Calculated properties

PdRh2Nb (P4/mmm, no. 123) by LAK -> formation energy from the elements -0.40 eV/atom
Ga2Al2TeS3Se2 (P1) by revTPSS (remark: doubtful: it includes the strain energy of another functional's geometry) -> formation energy from the elements -0.71 eV/atom
tetragonal BiOCl (P4/nmm, no. 129) by r²SCAN+D3(BJ) -> formation energy from the elements -1.49 eV/atom; vs expt.: formation enthalpy -371 kJ/mol (298 K)
BaAs2 (C2/c, no. 15) by PET-MAD-S 1.6 (machine-learned potential) (remark: doubtful: it relaxed to a cell whose proportions differ from the given one's by over 8%) -> formation energy from the elements -0.89 eV/atom
Al2GaP2N (Imm2, no. 44) by PBEsol -> formation energy from the elements -0.50 eV/atom
Mo2CuRh (I4/mmm) by r2SCAN -> formation energy from the elements 0.09 eV/atom
In5AlN5As (P3m1) by vdW-DF (remark: doubtful: it includes the strain energy of another functional's geometry) -> formation energy from the elements -0.10 eV/atom
Ba2Cu3O5 (Cmmm) by PBEsol -> formation energy from the elements -1.47 eV/atom
InAuNi (Imma, no. 74) by OFR2 -> formation energy from the elements -0.17 eV/atom
Rh3Sc2Ca (P4/mmm, no. 123) by PET-OMat-S (machine-learned potential) -> formation energy from the elements -0.78 eV/atom
wolframite-type NbScO4 (P2/c, no. 13) by revTPSS (remark: doubtful: it includes the strain energy of another functional's geometry) -> formation energy from the elements -2.95 eV/atom
La2RhNi2 (Immm) by PET-OMat-S (machine-learned potential) -> formation energy from the elements -0.46 eV/atom
Ca3ZnO4 (Cmmm) by revTPSS (remark: doubtful: it includes the strain energy of another functional's geometry) -> formation energy from the elements -2.54 eV/atom
Ni6Ge2Si (P-6, no. 174) by SOGGA -> formation energy from the elements -0.49 eV/atom
Hg3Zn2Se2Te3 (Imm2) by HSE06 -> formation energy from the elements -0.46 eV/atom
Sc2AsSe (P4/mmm, no. 123) by LDA -> formation energy from the elements -1.65 eV/atom
TiTa3Nb4Si4 (C2/m, no. 12) by PBEsol -> formation energy from the elements -0.54 eV/atom
InSc2Y3N6 (C2/m, no. 12) by MACE-MPA-0 (machine-learned potential) -> formation energy from the elements -1.42 eV/atom
ordered Hf3Ta0.5Nb0.5Al2 (C2/m, no. 12) by PBEsol -> formation energy from the elements -0.27 eV/atom
ZnIr2Ca2Si (P4mm, no. 99) by r2SCAN -> formation energy from the elements -0.67 eV/atom
TiScP2 (R-3m, no. 166) by RPA@r²SCAN -> formation energy from the elements -1.37 eV/atom
TlCsTe (P3m1, no. 156) by RPA@r²SCAN -> formation energy from the elements -0.75 eV/atom
CdB2TiO6 (R-3, no. 148) by r2SCAN -> formation energy from the elements -2.59 eV/atom
MgScIrGe (F-43m) by PBEsol -> formation energy from the elements -0.55 eV/atom
AlKCs2Cl6 (Fm-3m, no. 225) by r2SCAN -> formation energy from the elements -2.15 eV/atom
HfK2TeO6 (Fm-3m, no. 225) by r²SCAN+D3(BJ) -> formation energy from the elements -2.35 eV/atom
Sn3GeTe4 (P3m1) by r2SCAN (remark: doubtful: it includes the strain energy of another functional's geometry) -> formation energy from the elements -0.14 eV/atom
Au3Ag2Ca (R3m, no. 160) by HSE06 -> formation energy from the elements -0.36 eV/atom
InHf2N (R-3m, no. 166) by SCAN (remark: doubtful: it includes the strain energy of another functional's geometry) -> formation energy from the elements -1.14 eV/atom
HgCu2SiSSe3 (Cm, no. 8) by WC (remark: doubtful: it includes the strain energy of another functional's geometry) -> formation energy from the elements -0.31 eV/atom
ordered Na0.5Li0.5SnF3 (R3, no. 146) by PET-MAD-S 1.6 (machine-learned potential) -> formation energy from the elements -2.66 eV/atom
PbSnSi2Te6 (P312, no. 149) by LDA -> formation energy from the elements -0.14 eV/atom